First-principles data

Bi2InTe4(0001) (space group R-3m) was studied in DFT-r2SCAN, where its adsorption energy of the undissociated H2O molecule with the r²SCAN meta-GGA equals -0.09 eV. A neutral selenium-site vacancy (V_Se) in As3Sc4Se (space group Cmmm) (Se-rich limit) was studied in DFT-r2SCAN, where its energy of formation equals 4.5 eV. Within DFT-r2SCAN, BiNbTi2 (space group P42/mmc) is found to have a shear elastic modulus of 33 GPa and a tensile modulus of 90 GPa. Hf3N4Zr(10-12) (space group P63/mmc) was studied in DFT-r2SCAN, where its surface energy γ equals 2.1 J/m². Within DFT-r2SCAN, ErPtSi (space group Pnma) is found to have a volume per atom of 18 Å³ per atom. rocksalt HoTe was studied in DFT-r2SCAN, where its shear elastic modulus equals 26 GPa and its tensile modulus equals 70 GPa. Within DFT-r2SCAN, an interstitial bromine atom (Br_i) in CHf5N4 (space group R-3m) (remark: with one N atom pushed out of its site, with the framework broken) is found to have a Br binding energy (one added atom) of -8.97 eV. As12NaRh4(100) (space group Im-3) was studied in r2SCAN+rVV10, where its surface energy γ equals 1.1 J/m². Ba3In2O6 (space group I4/mmm) was studied in r2SCAN+rVV10, where its r2SCAN full-QHA average linear CTE at room temperature equals 12.7 ppm/K and its degree of cancellation of the positive thermal expansivity contribution by negative-γ phonon modes at room temperature (r2SCAN meta-GGA) equals 0.00 %. AcMnO3 (space group Pm-3m) was studied in r2SCAN+rVV10, where its maximum on-site magnetic moment equals 3.37 Bohr magnetons, its magnetisation μ0M equals 0.76 T, its spin polarization ratio at the Fermi energy (absolute value) equals 100 % and its magnetic energy difference ΔE = E_other − EFM (lowest-energy other order) equals 31 meV per magnetic atom. Within DFT-HSE06, BaO5Sr4 (space group I4/m) is found to have a theoretical band gap Eg of 4.1 eV. Within DFT-r2SCAN, Al2CaN6Si2Sr (space group P1) is found to have a net magnetic moment μ of 0.0 Bohr magnetons per atom.